anhydrous magnesium chloride, isolated sheet, two monolayers in the same orientation, chlorine above chlorine by r2SCAN+D4 → calculated smallest direct gap 6.806 eV
GeC, sheet, two layers, parallel, C over Ge by PBEsol → calculated smallest direct gap 1.520 eV
MoSeTe, isolated sheet, double layer, 180° relative rotation, Te facing a hollow of the other layer by HSE06 → calculated smallest direct gap 1.219 eV
MoSe2, sheet, two layers, turned 180°, Se over Se by LDA → calculated smallest direct gap 1.629 eV
molybdenum(IV) telluride, isolated sheet, 180°-twisted bilayer, Te-on-Te stacking by LDA → calculated smallest direct gap 1.249 eV
BiSbSTe2, isolated sheet by r2SCAN+rVV10 → calculated smallest direct gap 1.334 eV
cadmium dichloride, isolated sheet, two monolayers stacked with a 180° twist, chlorine above cadmium by LDA → calculated smallest direct gap 3.643 eV
PtSSe, isolated sheet, two monolayers in the same orientation, selenium above selenium by PBE → calculated smallest direct gap 0.882 eV
LuTlPI, sheet, two layers, turned 180°, Tl over Lu by rev-vdW-DF2 → calculated smallest direct gap 1.903 eV
BiSbSe2Te, isolated sheet, two monolayers stacked with a 180° twist, selenium above antimony by LDA → calculated smallest direct gap 0.557 eV
BiSbTe3, isolated sheet by PBE+D3(BJ) → calculated smallest direct gap 1.041 eV
SnS2, sheet, two layers, parallel, S over Sn by r2SCAN → calculated smallest direct gap 1.890 eV